First-principles data

We ran r2SCAN on Zn3WN4 [I-42m] and found that its E_coh (SOC) is 4.30 eV/atom.
When GaO₃Sc [P6₃/mmc] is calculated with r2SCAN (remark: without LO-TO splitting), the highest optical phonon frequency at Γ is 692 1/cm.
We ran r2SCAN on c-Na₃PSe₄ (remark: signs depend on the cell's orientation) and found that its electronic contribution to the Pockels coefficient r41 is -3.79 pm/V.
We ran r²SCAN with spin–orbit coupling on holes in Rb3Er(PO4)2 [P-3m1] (remark: The holes are so heavy that they may hop rather than move in bands, which the calculation assumes) and found that its thermoelectric power (TEP) at 900 K with doping of 1e+18 per cubic centimetre is 863 uV/K, its thermoelectric power (TEP) at 900 K with doping of 1e+19 per cubic centimetre is 665 uV/K, its thermoelectric power (TEP) at 900 K with doping of 1e+20 per cubic centimetre is 466 uV/K and its thermoelectric power (TEP) at 900 K with doping of 1e+21 per cubic centimetre is 267 uV/K.
We ran r²SCAN with spin–orbit coupling on CuSbYb [P6₃/mmc] (remark: The undoped crystal's own electrons and holes change the coefficient by 10 μV/K or more up to 10²¹ per cm³ at 300 K, up to 10²¹ at 600 K and up to 10²¹ at 900 K, and the second set's often at heavier doping and lower temperature too. Those values, of which some even have their sign reversed, hang on the overlap, and on giving electrons and holes the same relaxation time. r2SCAN can close a real gap) and found that its intrinsic a-axis thermopower at room temperature is -56 uV/K, its intrinsic a-axis thermopower at 600 K is -67 uV/K, its intrinsic a-axis thermopower at 900 K is -71 uV/K, its intrinsic Seebeck coefficient along the c axis at room temperature is -13 uV/K, its intrinsic Seebeck coefficient along the c axis at 600 K is -104 uV/K and its intrinsic Seebeck coefficient along the c axis at 900 K is -142 uV/K.
When HfNTa [P4/nmm] is calculated with PBEsol with spin–orbit coupling, the T_c (μ* = 0.10) is 2.5 K and the T_c (μ* = 0.16) is 0.79 K.
We ran r²SCAN+rVV10 on Bi₈Te₉ [R-3m] and found that its one-dimensional r.m.s. amplitude of vibration of bismuth atoms at 298 K is 0.122 angstrom and its one-dimensional r.m.s. amplitude of vibration of tellurium atoms at 298 K is 0.108 angstrom.
We ran r2SCAN on CaPd₅ [P6/mmm] and found that its T_c (μ* = 0.10) is 0.71 K and its T_c (μ* = 0.16) is 0.14 K.